Computed values

Crystal  Symmetry  Theory  Result
orthorhombic CdSSe₄Zn₄  Imm2  r²SCAN  bulk modulus 64 GPa
monoclinic BiLa₄Se₂Sn  P2/m  r2SCAN+rVV10  mean Bader basin volume (La) 24.5 Å³; mean Bader basin volume (Sn) 43.6 Å³; mean Bader basin volume (Bi) 44.4 Å³; mean Bader basin volume (Se) 35.4 Å³